Ca3Sb5AsO18 [No. 150] | r²SCAN | hole effective mass in the heaviest direction: 49.9 m₀ | energy separation between the highest and second-highest valence bands at the VBM k-point: 0.11 eV | smallest vertical gap to the next band up among states near the conduction band edge: 2.14 eV | minimum splitting between the top two valence bands near the VBM: 0.00 eV | splitting between the spin-up and spin-down conduction band minima: 0.00 eV | splitting between the spin-up and spin-down valence band maxima: 0.00 eV
Pd4InPbBi2 [Cm] | r2SCAN, from the optical spectrum | plasma frequency ω_p of the free electrons: 4.28 eV
CsBiSe2 [R-3m] | r2SCAN+rVV10 | net magnetization: 0.0 Bohr magnetons per atom
AcTe3S [P4/nmm] | r2SCAN+rVV10 | V/N: 31 Å³/atom
SnK2SiH6 [No. 6] | r2SCAN+rVV10 | net magnetization: 0.0 Bohr magnetons per atom
TiCsF5 [No. 123] | PBEsol | formation energy per atom: -3.3 eV atom⁻¹
SnCsI3 [No. 65] | r²SCAN | electron DOS mass: 0.784 m₀ | minimum directional electron effective mass: 0.067 m₀ | m*_e along the heaviest axis: 5.476 m₀ | energy of the next band above the CBM at the same k-point, relative to the CBM: 0.37 eV | m*_DOS,h: 0.459 m₀ | lowest hole effective mass in any crystal direction: 0.126 m₀
Al2MgGeAs4 [No. 121] | r2SCAN+rVV10 | formation energy per atom: -0.5 eV atom⁻¹
Ga2InSe3 [No. 8] | HSE06 | theoretical direct band gap: 1.51 eV
InSeCl [No. 59] | HSE06+D3 | net magnetization: 0.0 Bohr magnetons per atom
FeCa3As3 [No. 62] | r²SCAN | maximum local magnetic moment: 3.32 μ_B | magnetisation μ_0M: 0.00 T | magnetic energy difference ΔE = E_other − E_FM (lowest-energy other order): -272 meV per magnetic atom
LaScGeH [I4/mmm] | PBEsol | resistivity of a square wire of width 8 nm at 300 K: 53.8 μΩ cm
V2ZrO6F2 [No. 12] | r2SCAN+rVV10 | minimum optical vibrational frequency: 49 cm⁻¹ | highest phonon frequency at Γ with the non-analytical term correction: 1046 cm⁻¹
AlMg2LiS4 [No. 65] | r²SCAN | V/N: 17 Å³/atom
NbCs2SCl5 [No. 107] | r2SCAN+rVV10 | static dielectric constant ε_0: 6
K3CuSi4 [Ama2] | r²SCAN | frequency ω of the phonon with the highest Raman intensity: 495 cm⁻¹ | Raman scattering efficiency of the strongest peak above 50 cm⁻¹: 2591.3 10⁻⁹ per cm and steradian | total Raman scattering efficiency above 50 cm⁻¹ (excluding LO modes): 7831.8 10⁻⁹ per cm and steradian | integrated intensity of the strongest Raman peak relative to the total above 50 cm⁻¹ (LO modes excluded): 33 % | highest Γ-point phonon frequency without LO–TO splitting: 495 cm⁻¹